Simulation summary

Formula	Symmetry	System	Functional	Result
LiPtSbS3	P212121	(010) surface	r2SCAN+rVV10	specific surface energy 0.4 J m⁻²
(SF3)(BF4)	Cmc2_1	-	r2SCAN+rVV10	crystal density 2.20 g/cm^3; decomposition energy (negative if stable) 19 meV atom⁻¹; atomization energy per atom 4.06 eV/atom
lithium thorium silicide Li2Th2Si3	Cmcm	-	r²SCAN	volume per atom 20 Å³/atom
Li2PtAl	F-43m	-	phonons alone in r2SCAN, at 300 K	r2SCAN electron mean free path at 300 K 12.9 nm
silver mercury gallium telluride AgHg2GaTe4	I-42m	-	HSE06+D3	formation energy per atom -0.2 eV/atom
Ga4As4H4ICl3	Pm	-	r2SCAN+rVV10	volume per atom 22 Å³/atom
cubic perovskite BaZrO3	-	wavelength: 193, thickness: 2000, diameter: 80, bias: 5, gap: HSE06, bands: semilocal	HSE06, with r2SCAN's spin-orbit correction	calculated photodiode Eg 4.68 eV
iron ruthenium aluminum silicide Fe4Ru4AlSi7	P-43m	-	r²SCAN	magnetic moment per atom 0.0 μ_B/atom